rev-vdW-DF2//r2SCAN+rVV10 predicts that the reaction HF(g) → F(surface) + 1/2 H2(g) on initially clean Si(100)-p(2×2) with buckled dimers after adsorption of 13.5 F atoms per nm² (1.18 nm^2 surface supercell) (remark: r2SCAN+rVV10 missed its lab check on metals; a rebuilt layer, which a real surface needn't reach) has a mean reaction energy (from zero up to this coverage) of -1.57 eV.
HSE06//r2SCAN+rVV10 gives the reaction 1/2 O2(g) → O(surface) on O adsorbed at 0.7 per nm² on H-terminated Ge(110) (one H on each top Ge) (1.36 nm^2 surface supercell) (remark: r2SCAN+rVV10 missed its lab check on metals) a mean reaction energy (from zero up to this coverage) of -2.46 eV.
RPBE//r2SCAN+rVV10 gives the reaction 1/2 Br2(g) → Br(surface) on Ir(100) + 3.4 Br/nm² (adsorbed on the bare surface) (1.18 nm^2 surface supercell) (remark: r2SCAN+rVV10 missed its lab check) a mean reaction energy (from zero up to this coverage) of -1.48 eV and a mean reaction energy (from 0.9 per nm² up to this coverage) of -1.49 eV.
rev-vdW-DF2//r2SCAN+rVV10 gives the reaction 1/2 I2(g) → I(surface) on Al(100) + 9.4 I/nm² (adsorbed on the bare surface) (1.27 nm^2 surface supercell) (remark: r2SCAN+rVV10 missed its lab check; a rebuilt layer, which a real surface needn't reach) a mean reaction energy (from zero up to this coverage) of -1.35 eV and a mean reaction energy (from 6.3 per nm² up to this coverage) of -1.06 eV.
r2SCAN+rVV10 gives the reaction O(g) → O(surface) on Nb(110) + 19.6 O/nm² (adsorbed on the bare surface) (0.92 nm^2 surface supercell) (remark: this method missed its lab check; a rebuilt layer, which a real surface needn't reach) a mean reaction energy (from zero up to this coverage) of -7.67 eV.
r2SCAN+rVV10 gives the reaction OH(surface) + 1/2 F2(g) → F(surface) + 1/2 O2(g) + 1/2 H2(g) on α-quartz SiO2(10-10) with 7.6 vicinal silanols per nm², after replacing 7.6 OH per nm² by F (1.31 nm^2 surface supercell) (remark: not checked against measurements) a mean reaction energy (from zero up to this coverage) of -0.57 eV.
RPBE//r2SCAN+rVV10 predicts that the reaction HF(g) → F(surface) + 1/2 H2(g) on clean ZrN(100) surface after uptake of 4.8 F atoms/nm² (0.84 nm^2 surface supercell) (remark: not checked against measurements) has a mean reaction energy (from zero up to this coverage) of -1.92 eV.
r2SCAN+rVV10 gives the reaction HCl(g) → Cl(surface) + 1/2 H2(g) on clean AlN(10-10) surface after uptake of 8.6 Cl atoms/nm² (0.93 nm^2 surface supercell) (remark: not checked against measurements; a rebuilt layer, which a real surface needn't reach) a mean reaction energy (from zero up to this coverage) of -1.02 eV.
rev-vdW-DF2//r2SCAN+rVV10 gives the reaction HCl(g) → Cl(surface) + 1/2 H2(g) on initially bare Au(111), after adsorbing 1.1 Cl per nm² (0.87 nm² cell) (remark: r2SCAN+rVV10 missed its lab check) a mean reaction energy (from zero up to this coverage) of -0.19 eV.
RPBE//r2SCAN+rVV10 gives the reaction 1/2 H2(g) → H(surface) on Rh(100) + 7.0 H/nm² (adsorbed on the bare surface) (1.15 nm^2 surface supercell) (remark: r2SCAN+rVV10 missed its lab check) a mean reaction energy (from zero up to this coverage) of -0.36 eV and a mean reaction energy (from 3.5 per nm² up to this coverage) of -0.35 eV.
HSE06//r2SCAN+rVV10 gives the reaction O(g) → O(surface) on (11-20) face of 4H-SiC, initially bare, after uptake of 29.8 O per square nanometre (1.07 nm^2 surface supercell) (remark: r2SCAN+rVV10 missed its lab check on metals; a rebuilt layer, which a real surface needn't reach) a mean reaction energy (from zero up to this coverage) of -6.08 eV.
r2SCAN+rVV10 gives the reaction 1/2 H2(g) → H(surface) on clean GaAs(110) surface after uptake of 3.0 H atoms/nm² (1.35 nm^2 surface supercell) (remark: this method missed its lab check on metals) a mean reaction energy (from zero up to this coverage) of -0.12 eV and a mean reaction energy (from 1.5 per nm² up to this coverage) of -0.16 eV.
r2SCAN+rVV10 gives the reaction HF(g) → HF(surface, split or whole) on HF-adsorbed fluorinated m-HfO2(-111) (rearranged, with surface F, 4.6 HF/nm²) (1.31 nm^2 surface supercell) (remark: not checked against measurements; a rebuilt layer, which a real surface needn't reach) a mean reaction energy (from zero up to this coverage) of -1.29 eV and a mean reaction energy (from 3.1 per nm² up to this coverage) of -1.10 eV.
r2SCAN+rVV10 predicts that the reaction 1/2 I2(g) → I(surface) on Ru(10-10) + 13.1 I/nm² (adsorbed on the bare surface) (0.92 nm^2 surface supercell) (remark: this method missed its lab check; a rebuilt layer, which a real surface needn't reach; its electronic state is in doubt; r2SCAN+rVV10's magnetism here may be an artefact) has a mean reaction energy (from zero up to this coverage) of -1.36 eV and a mean reaction energy (from 8.7 per nm² up to this coverage) of 0.13 eV.
RPBE//r2SCAN+rVV10 predicts that the reaction N(surface) + 3/2 F2(g) → 3 F(surface) + 1/2 N2(g) on initially bare GaN(10-10), after replacing 4.1 N per nm² by 3 F each (0.99 nm² cell) (remark: not checked against measurements) has a mean reaction energy (from zero up to this coverage) of -10.12 eV.
RPA@PBEsol//r2SCAN+rVV10 predicts that the reaction O(surface) + H2S(g) → S(surface) + H2O(g) on initially bare bixbyite Y2O3(111) after replacing 0.5 O per nm² with S (1.94 nm^2 surface supercell) (remark: not checked against measurements) has a mean reaction energy (from zero up to this coverage) of -0.29 eV.